HfZrSi$_{2}$O$_{8}$ (I-4m2), Ta dopant on a Hf site (TaHf), substituted fraction x = 1/4; PBE (remark: doubtful); substitution energy E$_{sub}$ 3.9 eV